Computed values

hybrid DFT (HSE06) gives ordered Mo0.25W0.75O3 (space group Pm) (under biaxial strain of +0.8% in the (001) plane) (remark: doubtful: two programs disagree under PBEsol) a smallest first-neighbour distance of tungsten of 1.738 Å and a longest W–neighbour distance in the first coordination sphere of 2.221 Å.